Calculated properties

[PBEsol] hexagonal rhenium ditelluride (ReTe₂) (P6₃/mmc, No. 194): density of states at the Fermi level = 0.844 states/eV per atom
[PBE] monoclinic Ti₂VCN₂ (C2/m, No. 12), ε_biax = -1.5% in the (100) plane: density of electronic states g(E) within roughly 0.4 eV on either side of the Fermi level = 0.425 states/eV per atom
[PBE+D3(BJ)] rhombohedral ScSb₃Se₄Te₂ (R3m, No. 160), ε_biax = -0.5% in the (0001) plane: average volume per atom = 27.1 Å³/atom
[PBE+D3(BJ)] W2S3Te (P3m1): density = 8.652 g/cm³, mean NN distance = 2.466 Å, cell parameter a = 3.234 Å, unit-cell parameter c = 12.53 Å, avg. NN distance at the W site (6 neighbors) = 2.491 Å
[PBEsol] hexagonal ordered Ta₀.₅Nb₀.₅C (P6̄m2, No. 187): density of electronic states g(E) within roughly 0.2 eV on either side of the Fermi level = 0.449 states/eV per atom, mean magnitude of the group velocity on the Fermi surface = 5.902 10⁵ m/s, Drude plasma energy ħω_p averaged over directions = 6.364 eV, in-plane Drude plasma frequency = 5.606 eV, ωp ∥ c = 7.660 eV, bulk resistivity × MFP, directional mean = 8.457 10⁻¹⁶ Ω m²
[GFN1-xTB (tight binding)] Ga5P4Sb (I-4): bulk modulus B0 = 67 GPa
[PBEsol] VTa2NbO8 (Cmmm), -3% biaxial strain in the (010) plane, other dimensions held: magnetic moment per atom = 0.23 μB per atom
[PBE] orthorhombic ordered Mg₀.₂Zn₀.₈Se₀.₂Te₀.₈ (Imm2, No. 44), +2.4% axial strain along [001] at fixed cross-section: directional harmonic mean hole mass ⟨1/mh*⟩⁻¹ = 0.220 m_e, strain-induced change in total energy = 2.942 meV atom⁻¹, longitudinal stress in uniaxial tension (+) or compression (−) = 1.424 GPa
[PBEsol] MgBi (P-6m2), +1% biaxial strain in the (0001) plane: density of electronic states g(E) within roughly 0.2 eV on either side of the Fermi level = 0.527 states/eV per atom, mean magnitude of the group velocity on the Fermi surface = 9.945 10⁵ m/s, strain-induced change in total energy = 0.937 meV atom⁻¹, mean in-plane stress σ∥ (positive = tensile) = 0.610 GPa
[PET-OMat-S (machine-learned potential)] monoclinic TaW₇ (P2/m, No. 10): G_Hill = 124.6 GPa, E_VRH = 325.7 GPa, isotropic Poisson ratio (VRH) = 0.307, longitudinal sound velocity vl (polycrystalline) = 4.904 km s⁻¹, vt (polycrystal) = 2.588 km s⁻¹, ΘD (elastic) = 339.2 K
[PBE] hexagonal Zn₂Bi (P6/mmm, No. 191): density of electronic states g(E) within roughly 0.2 eV on either side of the Fermi level = 0.416 states/eV per atom, mean magnitude of the group velocity on the Fermi surface = 11.33 10⁵ m/s
[PBE] tetragonal Pb₂TiSnO₆ (P4mm, No. 99), -3.6% axial strain along [001] at fixed cross-section: directional harmonic mean hole mass ⟨1/mh*⟩⁻¹ = 0.534 m_e
[WC] GeSi3O8 (C2/m), -1% biaxial strain in the (100) plane: directional harmonic mean hole mass ⟨1/mh*⟩⁻¹ = 1.299 m_e
[PBE] InGa3Sb2P6 (P-4m2): density of electronic states g(E) within roughly 0.4 eV on either side of the Fermi level = 0.379 states/eV per atom
[SevenNet-0 (machine-learned potential)] cubic Y₃ScCu₄ (Im3̄m, No. 229), ε_biax = -1% in the (111) plane: average volume per atom = 19.9 Å³/atom
[PBEsol] orthorhombic In₂BSbAs₂ (Imm2, No. 44), under biaxial strain of -2.25% in the (001) plane, other dimensions fixed: mean in-plane stress σ∥ (positive = tensile) = -3.691 GPa